Calculated properties

compound; space group; case; method; remark; result
clean Mo(110) surface; -; one impact of a neutral 35 eV Ar atom, incident along the normal, on a line that passes 0.87 Å from Mo at the top and 0.84 Å from Mo 2.1 Å below the top, slab at 0 K, depths below the host's highest atom, negative above it; r2SCAN molecular dynamics; one trajectory, not a mean; "ΔPE at 137.7 fs 16.78 eV; ΔPE at 179.3 fs 12.35 eV"
OH- and NH-terminated β-Si3N4(0001) (6.0 OH/nm², 6.0 NH/nm²); -; reaction O-H* + Mo(cht)(CO)3 → O-Mo(CO)3(cht·H)* (Mo(cht)(CO)3 = tricarbonyl(cycloheptatriene)molybdenum), 1.50 nm² cell; r2SCAN+rVV10; the slab has a lower form; "product-state length of the newly formed H–C bond 1.09 Å; product-state length of the newly formed Mo–O bond 2.16 Å"
MoSi2(110) surface step C2H5(a) → CH3CH(a) + H(a) (tetragonal phase, Mo/Si-terminated); -; -; optB88-vdW//rev-vdW-DF2; the same calculation in rev-vdW-DF2 missed its lab check; activation energy (E_a) relative to the adsorbed reactant state 0.58 eV
5-layer stack of WS2 in AbA BcB CaC AbA CaC stacking; -; sites lettered from the bottom, anions in capitals; rev-vdW-DF2 with spin-orbit coupling; not checked against measurements; "valence-band maximum (VBM) at Γ vs. vacuum above the slab -5.342 eV; share of the VBM partial charge density in layer 1 from the bottom 1 %; share of the VBM partial charge density in layer 2 from the bottom 11 %; share of the VBM partial charge density in layer 3 from the bottom 35 %; share of the VBM partial charge density in layer 4 from the bottom 42 %; share of the VBM partial charge density in layer 5 from the bottom 10 %"
PO(OMe)3 adsorbed on hydroxylated α-Al2O3(0001), with 15.3 bridging OH per nm²; -; coverage 0.73 per nm², intact; rev-vdW-DF2//r2SCAN+rVV10; not checked against measurements; ΔE_ads (negative means binding) -0.73 eV
clean Al(111); -; reaction MoOCl4 → MoOCl3* + Cl* (dissociative adsorption), 1.10 nm² cell; r2SCAN+rVV10; a structure isn't fully relaxed; "Bader charge of the reacting Al atom at the transition state -0.20 e; Bader charge of the reacting Mo atom at the transition state 1.71 e; Bader charge of the reacting Cl atom at the transition state -0.80 e"
reaction Cu(acac)2* → Cu(acac)* + acac* on Al-terminated θ-CuAl2(001) precovered with 5.5 C2H5 per nm²; -; 1.83 nm² cell, acac: acetylacetonate; harmonic transition-state theory on optB88-vdW//rev-vdW-DF2; "the same calculation in rev-vdW-DF2 missed its lab check on clean surfaces' barriers; the surface itself rearranges; it may split as it lands; the layer rearranges into a higher form than its reference, and a lower one may exist; getting through the layer probably has a higher barrier; may be too fast, as any rise to the separated fragments isn't counted"; "log10 k_fwd (s⁻¹) at 200 °C 10.0; log10 k_fwd (s⁻¹) at 300 °C 9.9; log10 k_fwd (s⁻¹) at 400 °C 9.8"
α-quartz silicon(IV) oxide; P3_221; pair made of substitutional Ga on the Si site and substitutional P on the Si site, charge 0; DFT (r2SCAN); such values missed their lab check; "initial-state chemical shift of the oxygen 1s binding energy for one atom 2.9 Å from the centre of the defect, referenced to the perfect lattice -0.97 eV; initial-state chemical shift of the oxygen 1s binding energy for one atom 3.1 Å from the centre of the defect, referenced to the perfect lattice 0.21 eV; initial-state chemical shift of the silicon 2p binding energy for one atom 3.4 Å from the centre of the defect, referenced to the perfect lattice 0.56 eV; initial-state chemical shift of the silicon 2p binding energy for one atom 3.5 Å from the centre of the defect, referenced to the perfect lattice -0.55 eV; initial-state chemical shift of the silicon 2p binding energy for one atom 3.8 Å from the centre of the defect, referenced to the perfect lattice 0.61 eV; initial-state chemical shift of the silicon 2p binding energy for one atom 3.9 Å from the centre of the defect, referenced to the perfect lattice -0.57 eV"